| Formula | Case | Method | Remark | Result |
|---|---|---|---|---|
| hydroxylated monoclinic ZrO2(-111), with 4.5 bridging OH per nm² | surface Zr atom (bonded to 6 O, and to O of the adsorbate; 1.8 Å below the adsorbate-free surface's top heavy atom) beside reacted H2O2 (split into HO2 (on Zr) and H (on O)), coverage 0.75 per nm² | r2SCAN+rVV10 | other products may be lower | smallest bond length d(Zr–O) 2.05 angstrom; d_max(Zr–O) 2.20 angstrom; surface–adsorbate Zr–O bond length 2.24 angstrom |
| B-doped wurtzite Al0.67Sc0.33N with B on 8.33% of cation sites | (0001) film, -3% epitaxial strain, one Al28Sc16B4N48 SQS supercell | r2SCAN | not checked against measurements | static relative permittivity εr normal to c at constant strain 10.10; static dielectric tensor component ε33 at fixed strain 13.47 |
| clean Cu(100) | ordered monolayer of the thiol C11H24OS (R-SH → RS* + ½ H2, R = 11-hydroxyundecyl), molecules packed at 3.94 per nm², 1 to a cell | optB88-vdW on rev-vdW-DF2 geometries | this kind of calculation missed its lab check; without the metal adatoms that real thiolates bind; such changes were mostly too negative; noisy by about 0.05 eV | ΔΦ -1.52 eV |
| stack of orthorhombic Hf0.5Zr0.5O2 between W(001) electrodes with 6.0 more O per nm² | - | HSE06 | one small model of the interface | Bader charge transfer to the electrode per interface area, in electrons gained -7.52 per nm² |